Simulation summary

strontium orthostannate [P4₂/ncm, #138], Fe at the Sn position, sublattice concentration 1/4 by HSE06 -> substitutional energy 1.55 eV
TiNb₂Si₆ [C222, #21], In at the Si position (next to 4 Nb, 9 Si and 1 Ti), sublattice concentration 1/24 by HSE06 -> substitutional energy 1.93 eV
Mo₃B₂ [P4/mbm, #127], Gd at the Mo position (12-fold site), sublattice concentration 1/18 by r2SCAN -> substitutional energy 2.91 eV
HfWSi [Pnma, #62], Au at the Hf position, sublattice concentration 1/8 by r2SCAN -> substitutional energy 3.18 eV
V₇Ni₆ [R-3m, #166], Hf at the vanadium position (6-fold site), sublattice concentration 1/28 by HSE06 -> substitutional energy 0.75 eV
Co₅Ni₃Si₄ [Pm, #6], As at the Si position (site 4 of 4), sublattice concentration 1/8 by r2SCAN+rVV10 (remark: doubtful: it includes the strain energy of another functional's geometry) -> substitutional energy 1.11 eV
ScOF [Fddd], Mg substituting for Sc, 1 in 8 by r2SCAN (remark: doubtful) -> substitutional energy 5.34 eV
MgHg2Zn2Se5 [I-4m2], Cd substituting for Zn, 1 in 10 by HSE06 (remark: doubtful: it includes the strain energy of another functional's geometry) -> substitutional energy 0.17 eV
In2Ga5Sb7 [Cm], As substituting for Sb (site 3 of 7), 1 in 21 by MACE-MPA-0 (machine-learned potential) -> substitutional energy -0.36 eV
zirconium monosulfide [P4/nmm, #129], Na at the Zr position, sublattice concentration 1/16 by HSE06 (remark: doubtful: it includes the strain energy of another functional's geometry) -> substitutional energy 0.28 eV
Au₃Ag₂Bi₃ [P6₃/mcm, #193], In at the Ag position, sublattice concentration 1/8 by HSE06 -> substitutional energy -0.11 eV
Ag₅Cu₄ [C2/m, #12], Mg at the Ag position (site 2 of 3), sublattice concentration 1/20 by r2SCAN -> substitutional energy -0.51 eV